First-principles data

| crystal | space group | case | theory | work function [eV] |
|---|---|---|---|---|
| hexagonal LiDySn intermetallic | No. 186 | (10-11) face, top layer half a plane of Li, then 2 Sn and LiDy<sub>4</sub> | DFT-r2SCAN | 3.60 |